We ran GFN1-xTB (tight binding) on zinc-blende SiGe [F-43m] and found that its longitudinal speed of sound in a polycrystal is 5.968 km/s, its transverse speed of sound in a polycrystal is 3.296 km/s and its elastic Debye temperature is 383.7 K.

We ran DFT (PBE) on SrNbO3 [Pm-3m] (on the lattice of SrFeO3) and found that its longitudinal speed of sound in a polycrystal is 8.785 km/s, its transverse speed of sound in a polycrystal is 4.365 km/s and its elastic Debye temperature is 647.6 K.

We ran MACE-MPA-0+D3(BJ) (machine-learned potential) on MgZnIn4O8 [F-43m] and found that its longitudinal speed of sound in a polycrystal is 5.814 km/s, its transverse speed of sound in a polycrystal is 2.972 km/s and its elastic Debye temperature is 422.5 K.

We ran PET-MAD-S 1.6 (machine-learned potential) on cubic TaC and found that its longitudinal speed of sound in a polycrystal is 5.544 km/s, its transverse speed of sound in a polycrystal is 3.124 km/s and its elastic Debye temperature is 463.9 K. Experiment gives TaC (Fm-3m) a Debye temperature of 572 K (NaCl type, from elastic constants).